First-principles data

Calculations on K8AuI4Br3 (space group R-3m) with r²SCAN+rVV10 yield a 4p-projected electron count per Br site in the occupied bands of 5.8 and an occupied Br 4p band center relative to the valence band maximum of -1.44 eV.
Calculations on ScMnCu4In2 (space group P4/mmm) with DFT (r2SCAN) yield a 3d-projected electron count per Sc site in the occupied bands of 2.0, a Sc 3d-band center vs. E_F (occupied states) of -2.14 eV, a 3d-projected electron count per Mn site in the occupied bands of 5.6, a Mn 3d-band center vs. E_F (occupied states) of -3.28 eV, a 3d-projected electron count per Cu site in the occupied bands of 9.7 and a Cu 3d-band center vs. E_F (occupied states) of -3.36 eV.
Calculations on triclinic C₉H₂₀O₄S₂ (space group #2) with r²SCAN+rVV10 yield a 3p-projected electron count per S site in the occupied bands of 1.7 and an occupied S 3p band center relative to the valence band maximum of -5.66 eV.
With DFT (r2SCAN), we obtain for hexagonal Ba₅Ga₆ (space group #193) a 5p-projected electron count per Ba site in the occupied bands of 5.9, a Ba 5p-band center vs. E_F (occupied states) of -14.42 eV, a 4s-projected electron count per Ga site in the occupied bands of 1.4, a Ga 4s-band center vs. E_F (occupied states) of -5.70 eV, a 4p-projected electron count per Ga site in the occupied bands of 2.5 and a Ga 4p-band center vs. E_F (occupied states) of -2.51 eV.